Calculated properties

| compound | space group | system | theory | remark | surface formation energy [J/m2] |
|---|---|---|---|---|---|
| Y3Sc2InN6 | Cmmm | (010) surface, 7.1 Å film | SevenNet-0 (machine-learned potential) | - | 1.02 |
| Ti3W3Al2 | R32 | (10-10) surface, 4.1 Å film | r2SCAN meta-GGA | - | 2.28 |
| InPt$_2$Ca (10-10) surface | P6$_3$/mmc, hexagonal | 7.9 Å film | rev-vdW-DF2 | doubtful: it includes the strain energy of another functional's geometry | 1.42 |
| CdRbGeAs$_2$ (010) surface | P-1, triclinic | 15.6 Å film | DFT (PBEsol) | - | 0.30 |
| In$_2$PdIrMg$_4$ (11-20) surface | P-6m2, hexagonal | 11.5 Å film | MACE-MPA-0 (machine-learned potential) | - | 0.84 |
| Hg3S2Se | P3m1 | (11-20) surface, 4.2 Å film | DFT (PBEsol) | - | 0.17 |
| SrAg2Al2 | P4/nmm | (110) surface, 8.8 Å film | HSE06 hybrid DFT | doubtful: it includes the strain energy of another functional's geometry | 0.89 |
| RbCsHOCl (010) surface | Cm, monoclinic | 10.8 Å film | N12 | doubtful: it includes the strain energy of another functional's geometry | 0.28 |